Simulation summary

| formula | space group | case | method | remark | result |
|---|---|---|---|---|---|
| second transition state in the aqueous oxidation of the Si-Ge bond of Si(GeH3)(OH)2-GeH3 (a cluster model of SiGe) by peracetic acid with HF | - | 3 further explicit waters, etchant at 1 mol/L, its parts already together, multistep oxidation; at this point: Ge-O forms, Si-Ge breaks and O-O breaks | ωB97M-V/SMD//B3LYP-D4 | - | Si-Ge Wiberg bond order (bond to the leaving group) 0.77; intrinsic atomic orbital charge on the central Si 1.24 e; intrinsic atomic orbital charge on the leaving Ge 0.16 e |
| gas-phase dissociative ionization e⁻ + AlMe(nBu) → Al(nBu)⁺ + CH3 + 2 e⁻ | - | - | PBE0-D3(BJ)//ωB97X-D3(BJ) | not checked against measurements | thermochemical threshold energy at 0 K 9.03 eV |
| clean TiN (100) facet | - | reaction [C4H7O]* + MoF6 → F* + [C4H7O]MoF5* at a full inhibitor layer of butanal (bound by butanal → C4H7O* + ½ H2; 5.6 per nm²), less one molecule per cell,, 1.78 nm² cell | r²SCAN+rVV10 | not checked against measurements | reaction energy (from the separated reactants to the adsorbed products) -2.53 eV |
| TiCp2 adsorbed on Si-terminated C54-TiSi2(111) | - | - | rev-vdW-DF2 | - | net Bader charge on the adsorbate 0.48 e; work function change on adsorption (one adsorbate per 1.82 nm²) -0.77 eV; highest harmonic wavenumber of the adsorbate 3152 cm-1 |
| an isolated pair of neutral In atoms | - | lowest electronic state found, relative to the separate atoms | scalar-relativistic LDA | not checked against measurements | interaction energy (0.8 Å apart) 665.1 eV; interaction energy (0.9 Å apart) 418.8 eV; interaction energy (1 Å apart) 271.6 eV; interaction energy (1.1 Å apart) 177.7 eV; interaction energy (1.2 Å apart) 114.4 eV; interaction energy (1.3 Å apart) 73.15 eV |
| vdW trilayer of MoS₂ (AbA, bottom), MoS₂ (BaB, middle) and WS₂ (AcA, top) | - | sites lettered from the bottom, anions in capitals, strained to a common lattice | rev-vdW-DF2 | not checked against measurements | spacing between the facing atomic planes of layers 1 and 2 (from the bottom) 3.041 Å; spacing between the facing atomic planes of layers 2 and 3 (from the bottom) 3.039 Å |
| W substituting for Ta in amorphous Ta₂N | - | mean over sites | r²SCAN | a learned potential made the glass | Bader charge of W 0.64 e; Bader volume of W 16.1 Å³; magnetic moment of W 0.0 μB; distance from W to its nearest atom 2.06 Å |
| bare W(110) | - | reaction Si(nPr)Cl3 → SiC3H7Cl* + Cl* + Cl* (in which further bonds part too; Si(nPr)Cl3 = trichloro(propyl)silane), 1.13 nm² cell | r²SCAN+rVV10 | - | Si-Cl distance at the transition state (a bond that the reaction breaks) 2.09 Å; lower bound on the transition state's imaginary frequency 137 cm-1 |
| bare monoclinic HfO2(-111) | - | surface Hf atom (bonded to 6 O and H, and to C of the adsorbate; 0.8 Å below the adsorbate-free surface's top heavy atom) beside intact adsorbed GaEt3, coverage 0.76 per nm² | r²SCAN ΔSCF on r²SCAN+rVV10 geometries | its lab check passed, but had no case like this; less sure for a transition metal in a compound | core-level Hf 4f7/2 binding-energy shift (relative to the substrate's own line) 0.05 eV; initial-state part of the Hf 4f7/2 shift (relative to the substrate's own line) 0.07 eV; final-state (screening) part of the Hf 4f7/2 shift (relative to the substrate's own line) -0.02 eV |
| SiHMe3 adsorbed on hydroxylated α-Al2O3(0001), with 15.3 bridging OH per nm² | - | coverage 0.73 per nm², intact | rev-vdW-DF2//r²SCAN+rVV10 | not checked against measurements | adsorption energy (negative if bound) -0.39 eV |
| 4H-SiC | P63mc | Ta on Si's site, on the quasi-cubic site of Si, net spin 0 μB at charge +1 and 1 μB at charge 0 | HSE06 | from an extrapolated curve; such barriers missed their lab check, and real ones can be far lower | classical capture barrier from the configuration-coordinate curves (electron capture at charge +1) 0.08 eV |
| Rh_2 adsorbed on F-covered α-cristobalite SiO₂(101) (4.9 F/nm²) | - | lowest form found, unreacted with the surface | HSE06+D3(BJ)//r²SCAN+rVV10 | the same calculation in r2SCAN+rVV10 missed its lab check; an atom lies within the surface; rests on an intact structure that is metastable against reacting with the surface; the flat form isn't level | binding energy per atom against isolated adatoms (positive if bound) 0.63 eV; energy to detach one atom as an isolated adatom 1.25 eV |